- Ir (Fm-3m), randomly placed W atoms on Ir sites, 2.9 per 100 lattice sites: DFT-PBEsol density of states at the Fermi level 0.87 states/(eV atom)
- W (Im-3m), randomly placed Ru atoms on W sites, concentration of 12.0 per 100 host sites: LDA on PBEsol geometries density of states at the Fermi level 0.73 states/(eV atom)
- HfSi2 (Cmcm), free-standing 0.58 nm diameter [001] nanowire, 6-atom Hf2Si4 repeat unit: PBEsol + non-self-consistent spin-orbit coupling on rescaled r2SCAN geometries density of states at the Fermi level 0.779 states/(eV atom)
- HfN (Fm-3m), free-standing 0.6 nm diameter [110] nanowire, 8 atoms per repeat, as Hf4N4: DFT-r2SCAN (remark: magnetic here, unlike the bulk, perhaps spuriously; another spin state competes) density of states at the Fermi level 0.112 states/(eV atom)
- Al2Cu (I4/mcm), randomly placed Re atoms on Cu sites, defect-to-lattice-site ratio 2.9:100, corresponding to 9% of the copper positions: LDA on PBEsol geometries density of states at the Fermi level 0.35 states/(eV atom)
- Ru (P6_3/mmc), randomly placed Mn atoms on Ru sites, concentration of 12.0 per 100 lattice sites, magnetic moments initialized parallel: LDA on PBEsol geometries density of states at the Fermi level 0.82 states/(eV atom)
- TaP (I4_1md), free-standing 1.14 nm thick (001) film, asymmetric slab of 8 atomic layers, ordered O adlayer (9 atoms/nm²) on the Ta-terminated top surface: PBEsol on rescaled r2SCAN geometries density of states at the Fermi level (per atom of the conductor) 0.245 states/(eV atom)
- Pd2Si (P-62m), free-standing 1.24 nm diameter [0001] nanowire, 30-atom Pd20Si10 repeat unit: RPBE on rescaled r2SCAN geometries density of states at the Fermi level 0.286 states/(eV atom)
- TiSi2 (Fddd), free-standing 1.24 nm thick (111) film, a < b < c setting, 20 atomic layers, Si-terminated on both faces with the cut 0.28 Å above the next Si layer, ordered O adlayer of 4.4 atoms/nm² on the top face: RPBE on rescaled r2SCAN geometries (remark: partly reconstructed from the ideal cut) density of states at the Fermi level (per atom of the conductor) 0.491 states/(eV atom)
- Mo (Im-3m), randomly placed Ta atoms on Mo sites, concentration of 12.0 per 100 host sites: LDA on PBEsol geometries density of states at the Fermi level 0.51 states/(eV atom)
- RhSi (Pnma), free-standing 1.28 nm thick (001) film, 16 atomic layers, both faces Si-terminated and cut 0.93 Å above the next Rh layer: DFT-r2SCAN density of states at the Fermi level 0.370 states/(eV atom)
- W2N (I4_1/amd), free-standing 0.79 nm thick (001) film, 12 atomic layers, W termination top and bottom, bulk-truncated d_12(W–N) = 0.14 Å: PBEsol on rescaled r2SCAN geometries density of states at the Fermi level 0.433 states/(eV atom)
- Pt2Si (I4/mmm), free-standing 0.46 nm diameter [110] nanowire, 6 atoms per repeat, as Pt4Si2: PBEsol + non-self-consistent spin-orbit coupling on rescaled r2SCAN geometries (remark: partly reconstructed from the ideal cut) density of states at the Fermi level 0.377 states/(eV atom)
- W36Si24C40 in the amorphous state, structure obtained by quenching the liquid: LDA on PBEsol geometries (remark: some light atoms bonded to each other; a learned potential made the glass) density of states at the Fermi level 0.35 states/(eV atom)
- Al3Pd2 (P-3m1), free-standing 0.97 nm diameter [0001] nanowire, 24-atom Al14Pd10 repeat unit: DFT-r2SCAN density of states at the Fermi level 0.431 states/(eV atom)
- Al3Hf (I4/mmm), free-standing 1.41 nm thick (112) film, D022 structure, 6 atomic layers: PBEsol + non-self-consistent spin-orbit coupling on rescaled r2SCAN geometries density of states at the Fermi level 0.436 states/(eV atom)
- AlIr (Pm-3m), randomly placed interstitial N atoms, concentration of 11.8 per 100 lattice sites, initially placed at the site identified by a DFT search: LDA on PBEsol geometries (remark: the interstitials may not be on their most stable site; many interstitials left their starting site; not fully relaxed) density of states at the Fermi level 0.23 states/(eV atom)
- Co (Fm-3m), free-standing 0.87 nm diameter [110] nanowire, 14 atoms per repeat: DFT-PBEsol (remark: a lower magnetic state may have been missed) density of states at the Fermi level 0.689 states/(eV atom)
- CoSi2 (Fm-3m), randomly placed Cu atoms on Co sites, defect-to-lattice-site ratio 2.9:100, corresponding to 9% of the cobalt positions: LDA on PBEsol geometries density of states at the Fermi level 0.28 states/(eV atom)
- Ru54Si36O10 in the amorphous state, structure obtained by quenching the liquid: LDA on PBEsol geometries (remark: its elements have begun to separate, so it may depend on the cell's size; a learned potential made the glass) density of states at the Fermi level 0.60 states/(eV atom)
- ScAl3 (Pm-3m), randomly placed Ar atoms on Sc sites, defect-to-lattice-site ratio 2.9:100, corresponding to 12% of the scandium positions: r2SCAN on PBEsol geometries density of states at the Fermi level 0.31 states/(eV atom)
- VSi2 (P6222), free-standing 0.97 nm diameter [2-1-10] nanowire, 27 atoms per repeat, as V9Si18: RPBE on rescaled r2SCAN geometries (remark: partly reconstructed from the ideal cut) density of states at the Fermi level 0.571 states/(eV atom)
- Al (Fm-3m), randomly placed W atoms on Al sites, 12.0 per 100 lattice sites: r2SCAN on PBEsol geometries density of states at the Fermi level 0.40 states/(eV atom)
- NbAs (I41md), free-standing 0.69 nm thick (100) film, 4 atomic layers, with 2.4 F atoms/nm² adsorbed in an ordered layer on the top face: DFT-r2SCAN (remark: a slightly lower magnetic state may exist) density of states at the Fermi level (per atom of the conductor) 0.613 states/(eV atom)
- CaSi2 (R-3m), randomly placed Si atoms on Ca sites, defect-to-lattice-site ratio 6.1:100, corresponding to 18% of the calcium positions: LDA on PBEsol geometries (remark: many defects may have changed form on relaxing; not fully relaxed) density of states at the Fermi level 0.26 states/(eV atom)
- Al3Cu2 (P-3m1), randomly placed Al vacancies, defect-to-lattice-site ratio 6.0:100, corresponding to 10% of the aluminum positions: DFT-PBEsol density of states at the Fermi level 0.23 states/(eV atom)
- Hf2Si (I4/mcm), antisite disorder, long-range order parameter S = 0.74, with 1 fully ordered and 0 fully disordered: r2SCAN on PBEsol geometries density of states at the Fermi level 0.56 states/(eV atom), energy above the perfect crystal 0.309 eV/atom
- ZrSi2 (Cmcm), randomly placed Si atoms on Zr sites, defect-to-lattice-site ratio 11.8:100, corresponding to 35% of the zirconium positions: r2SCAN on PBEsol geometries (remark: the lattice partly rebuilt itself on relaxing; not fully relaxed) density of states at the Fermi level 0.28 states/(eV atom)
- TiSi (Pnma), randomly placed Si vacancies, 3.1 per 100 lattice sites, or 6% of the Si sites, begun with parallel moments: LDA on PBEsol geometries (remark: relaxed without spin) density of states at the Fermi level 0.56 states/(eV atom)
- amorphous W60Si15N25, melt-quenched: LDA on PBEsol geometries (remark: a learned potential made the glass) density of states at the Fermi level 0.47 states/(eV atom)
- PtSi (Pnma), free-standing 1.17 nm diameter [100] nanowire, 40 atoms per repeat, as Pt20Si20: PBEsol on rescaled r2SCAN geometries (remark: partly reconstructed from the ideal cut) density of states at the Fermi level 0.388 states/(eV atom)
- NbP (I4_1md), free-standing 0.67 nm thick (100) film, slab of 4 atomic layers, ordered F adlayer (2.6 atoms/nm²) on the top surface: DFT-r2SCAN density of states at the Fermi level (per atom of the conductor) 0.463 states/(eV atom)